Simulation summary

compound & space group & functional & net magnetic moment μ [Bohr magnetons per atom] \\
\hline
scheelite LuVO₄ & - & PBEsol & 0.0 \\
Tl₅SbO₄ & #10 & optB86b-vdW & 0.0 \\
K4AgBr5 & I4/m & r2SCAN+rVV10 & 0.0 \\
LiBiOBr2 & P4/nmm & rev-vdW-DF2 & 0.0 \\